Formula; Case; Method; Remark; ΔBE(Cu 2p3/2) vs. the substrate peak [eV]; Cu 2p3/2 XPS shift due to initial-state effects, measured from the substrate's own peak [eV]; Relaxation contribution to the Cu 2p3/2 chemical shift with respect to the substrate peak [eV]
clean (111) surface of Cu2O; "surface Cu atom (bonded to O, and to N of the adsorbate; 0.3 Å below the adsorbate-free surface's top heavy atom) beside reacted SiH2(NHtBu)2 (split into C8H21N2Si (on Cu and O) and OH (with O from the slab, with no bond to the surface)), adsorbed at a surface density of 0.81 × 10¹⁴ per cm²"; r2SCAN ΔSCF on r2SCAN+rVV10 geometries; "its lab check passed, but had no case like this; another termination may be more stable; the surface is metastable, as it has a lower form; includes a rearrangement of the slab; other products may be lower; less sure for a transition metal in a compound"; 0.27; 0.01; 0.26